According to r²SCAN+SOC, Al on the In site (Al_In) in CuInBrI3 in P1, triclinic (1/5 substitution) (remark: doubtful: it includes the strain energy of another functional's geometry) has a substitution energy of -0.72 eV.

At the r2SCAN meta-GGA level, Pb substituting for Sn in Sn2Ge3Si3 in Amm2 (1 in 8) shows a substitution energy of 0.61 eV.

At the DFT (PBEsol) level, Gd on the Ti site (Gd_Ti) (12-fold site) in Ti5Se4 in I4/m, tetragonal (1/15 substitution) shows a substitution energy of 1.59 eV.

At the DFT (PBEsol) level, Pb substituting for Sb in In3SbS6 in P21/m (1 in 4) shows a substitution energy of 0.31 eV.

At the HSE06 hybrid DFT level, Li substituting for Pd in kotulskite (PdTe) in P63/mmc (1 in 16) shows a substitution energy of -0.70 eV.

According to MACE-MPA-0 (machine-learned potential), Mo substituting for Ti in Ti3Ir2In3 in P-62m (1 in 9) has a substitution energy of 1.70 eV.

According to r²SCAN+SOC, Na substituting for Pb in rock-salt PbSe in Fm-3m (1 in 16) (remark: doubtful: it includes the strain energy of another functional's geometry) has a substitution energy of -0.72 eV.

At the vdW-DF-C09 level, Pb substituting for In in Cu2InAlS2Se2 in P1 (1 in 4) (remark: doubtful: it includes the strain energy of another functional's geometry) shows a substitution energy of 1.15 eV.